DFT results

formula; space group; theory; calculated band gap [eV]
BaGaIrO₆; P312, No. 149; HSE06; 1.52